BiKSTe (space group R3m) by PET-OMat-S+D3(BJ) (machine-learned potential) -> single-crystal elastic constant C44 23.00 GPa, Poisson's ratio νH in the Hill approximation 0.265, polycrystalline longitudinal sound velocity 3.309 km/s, aggregate shear-wave velocity VS 1.872 km/s, elastic Debye temperature θD 197.1 K